Calculations on B₈Hf₃SnTi₂ (P6̄m2, No. 187) with PBEsol yield a phonon-limited resistivity along the most conductive direction at room temperature, including spin-orbit coupling of 8.73 μΩ-cm, an electrical resistivity anisotropy ratio (max/min) including spin-orbit coupling of 2.13, a Ziman resistivity ρ_e-ph at T = 77 K with spin-orbit coupling (SOC) of 1.11 μΩ-cm, a phonon-limited (1/ρ)(dρ/dT) at room temperature (with SOC) of 0.446 % per K, a Drude relaxation time at room temperature with spin-orbit coupling of 34.8 fs and an unscreened plasma energy ħω_p (PBEsol, spin-orbit interaction included) of 3.64 eV.
Calculations on Pt5Te6 (R-3m) with PBEsol yield a phonon-limited resistivity along the most conductive direction at room temperature, including spin-orbit coupling of 16.25 μΩ-cm, an electrical resistivity anisotropy ratio (max/min) including spin-orbit coupling of 3.47, a Ziman resistivity ρ_e-ph at T = 77 K with spin-orbit coupling (SOC) of 4.22 μΩ-cm, a phonon-limited (1/ρ)(dρ/dT) at room temperature (with SOC) of 0.348 % per K, a Drude relaxation time at room temperature with spin-orbit coupling of 12.5 fs and an unscreened plasma energy ħω_p (PBEsol, spin-orbit interaction included) of 4.28 eV.
Calculations on CaPt2AuB (P4mm) with PBEsol yield a phonon-limited resistivity along the most conductive direction at room temperature, including spin-orbit coupling of 8.18 μΩ-cm, an electrical resistivity anisotropy ratio (max/min) including spin-orbit coupling of 1.10, a Ziman resistivity ρ_e-ph at T = 77 K with spin-orbit coupling (SOC) of 1.54 μΩ-cm, a phonon-limited (1/ρ)(dρ/dT) at room temperature (with SOC) of 0.379 % per K, a Drude relaxation time at room temperature with spin-orbit coupling of 35.5 fs and an unscreened plasma energy ħω_p (PBEsol, spin-orbit interaction included) of 3.98 eV.